Computed values

inverse perovskite Sr₃GeO (Pnma) | hybrid DFT (HSE06) | magnetic moment: 0.00 μB per atom
Ga₃PSe₃ (Pmn2₁) | hybrid DFT (HSE06) | hole Fermi surface complexity factor (HSE06): 3.3 | mh* in the lightest direction (HSE06): 0.30 m0 | minimum vertical separation between the two highest valence bands near the VBM (HSE06): 0.04 eV | assured HSE06 complexity factor for holes: 3.3 | assured valence-band density of states effective mass at the HSE06 level: 1.72 m0 | electron Fermi-surface complexity factor calculated with the HSE06 hybrid functional: 1
β-NaFeO2-type cadmium germanium nitride | DFT (r2SCAN) | density ρ: 6.74 g/cm3 | signed distance to the hull of all other phases (positive above): -7 meV/atom | cohesive energy per atom: 3.74 eV/atom
CdGaON (Pmc2₁) | Boltzmann equation in r²SCAN (remark: without scattering by electrons) | lattice thermal conductivity anisotropy ratio κ_max/κ_min at room temperature (BTE, r2SCAN): 1.89 | worst-direction phonon thermal conductivity kph at room temperature (Boltzmann transport, r2SCAN): 12.25 W m-1 K-1 | κl,avg (300 K, phonon BTE, r2SCAN): 17.77 W m-1 K-1
Y₃Si₆N₁₁ (P4bm) | AMSET (on r²SCAN's bands) | μn (photodiode): 5.0 cm² V⁻¹ s⁻¹ | μh (photodiode): 10.0 cm² V⁻¹ s⁻¹
Cr5B3 (I4/mcm), (102) surface, no spin | DFT (r2SCAN) | surface energy per unit area: 3.50 J/m²
MgTaIr₂ (I4/mmm) | DFT (r2SCAN) | modulus of rigidity: 123 GPa | Young's modulus (Y): 315 GPa
Ca₂GaSn (Amm2) | the Boltzmann equation for a metal (r²SCAN, scaled by Ziman's formula, with PBEsol's spin-orbit correction) | phonon contribution to the resistivity at 77 K from Ziman's formula with the r2SCAN functional and any spin-orbit coupling (SOC) correction: 6.90 μΩ-cm
Cu₂NiO₃ (Pmmn) | r²SCAN+U | Λ50 (r2SCAN+U phonon BTE, 300 K): 107.4 nm | four-phonon scattering fraction for heat-carrying modes at room temperature from the Boltzmann transport equation with r2SCAN+U: 6.9 %
ThPd4 (P4/m) | r²SCAN, with independent particles | k (film, λ = 365 nm): 2.75 | n (film, λ = 365 nm): 3.02
Cu2SnTe2S (Imm2) | DFT (r2SCAN) | density ρ: 5.76 g/cm3 | signed distance to the hull of all other phases (positive above): 42 meV/atom | cohesive energy per atom: 3.32 eV/atom | Fermi-level density of states: 0.17 per eV per atom
nickel tungstate (P2/c) | r²SCAN+U | theoretical Kane energy EP of the lowest direct interband transition: 0.17 eV | theoretical offset of the absorption edge above Eg: 0.19 eV | Δn at 589 nm: 0.167 | optical constant n at 589 nm: 2.52